Q: What does ωB97M-V//ωB97X-D3(BJ) give for gaseous SnH2(C2H4) (name: (ethylene)dihydridotin)?
A: The Sn 5p share of the extra electron's orbital in the fragmented anion is 100 % and the root-mean-square radius of the extra electron's orbital in the fragmented anion is 2.1 Å.

Task: estimate the ωB97M-V//ωB97X-D3(BJ) result for gaseous SnH2(OMe2) (name: (dimethyl ether)dihydridotin).
Answer: Sn 5p share of the extra electron's orbital in the fragmented anion 100 % and root-mean-square radius of the extra electron's orbital in the fragmented anion 2.2 Å